Calculations on an In atom (bonded to 5 O at 2.00 to 2.33 Å) in amorphous In2O3 (defect-free, quenched sample 5) with r²SCAN with semicore states (remark: such values missed their lab check, which had only other elements; a learned potential made the glass) yield a ¹¹⁵In quadrupolar coupling constant C_Q of -256 MHz.

With r²SCAN, we obtain for an In atom (with a share of the trapped electrons; neighbours O at 2.13, 2.36, 2.37 and 2.41 Å; nearest metal Zn at 3.17 Å; 2.02 Å from the defect) at an O vacancy (charge 0; the missing O was bonded to 2 In and 1 Zn; nearest metals In at 2.0 Å, Zn at 2.3 Å, In at 2.6 Å, Zn at 2.6 Å and In at 3.0 Å) in amorphous In-Ga-Zn oxide (In:Ga:Zn = 2:1:3) (remark: such values missed their lab check, which had only other elements; a learned potential made the glass; it may ionize in a larger cell) a ¹¹⁵In quadrupolar coupling constant C_Q of -233 MHz and an electric field gradient asymmetry parameter of 0.33.